DFT results

With HSE06+SOC, we obtain for holes in MgZn₂As₂ (P-3m1, no. 164) a peak relaxation-time-normalized power factor at room temperature of 6.0 ×10¹⁰ W/(m K² s), a peak relaxation-time-normalized power factor at 600 K of 22 ×10¹⁰ W/(m K² s) and a peak relaxation-time-normalized power factor at 900 K of 43 ×10¹⁰ W/(m K² s).
Calculations on holes in C₂H₆N₄NaO₄P (C2/c, no. 15) with HSE06+SOC (remark: The holes are so heavy that they may hop rather than move in bands, which the calculation assumes) yield a peak relaxation-time-normalized power factor at room temperature of 7.0 ×10¹⁰ W/(m K² s), a peak relaxation-time-normalized power factor at 600 K of 7.3 ×10¹⁰ W/(m K² s) and a peak relaxation-time-normalized power factor at 900 K of 6.9 ×10¹⁰ W/(m K² s).
Calculations on holes in Ge₃As₂P (C2/m, no. 12) with HSE06+SOC yield a peak relaxation-time-normalized power factor at room temperature of 7.5 ×10¹⁰ W/(m K² s), a peak relaxation-time-normalized power factor at 600 K of 16 ×10¹⁰ W/(m K² s) and a peak relaxation-time-normalized power factor at 900 K of 23 ×10¹⁰ W/(m K² s).
Calculations on n-type carriers in Ag₂TeF₆ (P4₂/mnm, no. 136) with HSE06+SOC yield a peak relaxation-time-normalized power factor at room temperature of 20 ×10¹⁰ W/(m K² s), a peak relaxation-time-normalized power factor at 600 K of 31 ×10¹⁰ W/(m K² s) and a peak relaxation-time-normalized power factor at 900 K of 33 ×10¹⁰ W/(m K² s).